Computed values

* BaPb2S3 [Pmmn]: r2SCAN+rVV10 effective mass of electrons 0.60 m₀
* Zr2TiSnO8 [P2]: r²SCAN effective mass of electrons 2.51 m₀
* CuGa3As2Se2 [P-4m2]: r²SCAN effective mass of electrons 0.06 m₀
* GaBO2Te [C2]: r²SCAN effective mass of electrons 0.36 m₀
* TlBiS2 [R-3m]: r2SCAN+rVV10 effective mass of electrons 0.20 m₀
* BeSi2CN2 [Cm]: r²SCAN effective mass of electrons 0.36 m₀
* Mg2GaSbO6 [R3]: r²SCAN effective mass of electrons 0.37 m₀
* BaAg2Te2 [Pnma]: r2SCAN+rVV10 effective mass of electrons 0.48 m₀
* NaCrTiS4 [Pm]: r2SCAN+rVV10 effective mass of electrons 0.73 m₀
* BaHfN2 [P4/nmm]: r²SCAN effective mass of electrons 0.34 m₀
* LuSeI [Pmmn]: r2SCAN+D4 effective mass of electrons 0.62 m₀
* Cs2AgGeCl5 [C2/m]: r²SCAN effective mass of electrons 0.57 m₀
* NaAg3O2 [Ibam]: r²SCAN effective mass of electrons 1.05 m₀
* CaY2Te2Br4 [C2/m]: r²SCAN effective mass of electrons 0.95 m₀
* CsBa2Nb3O10 [P4/mmm]: r²SCAN effective mass of electrons 0.46 m₀
* Sc2CI2 [P-3m1]: r2SCAN+rVV10 effective mass of electrons 0.61 m₀
* 2H-LiNbS2 [P6_3/mmc]: r2SCAN+rVV10 effective mass of electrons 0.61 m₀
* calcite-type InBO3: r²SCAN effective mass of electrons 0.46 m₀
* alpha-Cr2O3: r2SCAN+U+rVV10 effective mass of electrons 2.90 m₀
* Pb2La2O7 [Fd-3m]: r²SCAN effective mass of electrons 0.36 m₀
* LaAgO2 [I4_1/amd]: r²SCAN effective mass of electrons 0.36 m₀
* RuAsP [P2/m]: r²SCAN effective mass of electrons 0.72 m₀
* LuInGa2O6 [Ibca]: r²SCAN effective mass of electrons 0.30 m₀
* BaZnInP2 [R-3m]: r²SCAN effective mass of electrons 0.25 m₀
* Li3BiZn2O6 [C2/m]: r²SCAN effective mass of electrons 0.49 m₀
* I-Cu2WSe4: r2SCAN+rVV10 effective mass of electrons 1.68 m₀
* CsHgCl3 [I4/mmm]: r2SCAN+rVV10 effective mass of electrons 0.62 m₀
* AgHgGaSe3 [Cc]: r2SCAN+rVV10 effective mass of electrons 0.07 m₀
* TlCl [Pm-3m]: r²SCAN effective mass of electrons 0.26 m₀; vs expt.: electron mass = 0.56 m_e (CsCl structure, polaron mass, R point)
* RbHg2AsBr2 [P-4m2]: r2SCAN+rVV10 effective mass of electrons 0.14 m₀
* Ga2Al2SbAs3 [Fmm2]: r2SCAN+rVV10 effective mass of electrons 0.15 m₀
* In3Te4I [Cm]: r2SCAN+rVV10 effective mass of electrons 0.23 m₀